Cd<sub>2</sub>HgSe<sub>2</sub>S (Cmc2<sub>1</sub>) | r2SCAN+rVV10 | formation energy: -0.56 eV per atom
InOs<sub>4</sub>Hf<sub>2</sub>Sb (P4/mmm) | r2SCAN | formation energy: -0.27 eV per atom
K3IrO5 (C2/m) | r2SCAN | formation energy: -1.32 eV per atom
SnS (P21/c), no spin | r2SCAN+rVV10 | formation energy: -0.50 eV per atom [measured: SnS (Pnma): formation enthalpy -100 kJ/mol (298 K)]
VTi<sub>3</sub>C<sub>3</sub>N (Pm-3m) | r2SCAN | formation energy: -1.14 eV per atom
Cs<sub>10</sub>Si<sub>4</sub>Te<sub>3</sub> (R3m) | r2SCAN+rVV10 | formation energy: -0.72 eV per atom
In<sub>2</sub>Ni<sub>3</sub>Sb (P6/mmm) | r2SCAN | formation energy: -0.17 eV per atom
InBe<sub>2</sub>CuTe<sub>4</sub> (I-4) | r2SCAN+rVV10 | formation energy: -0.38 eV per atom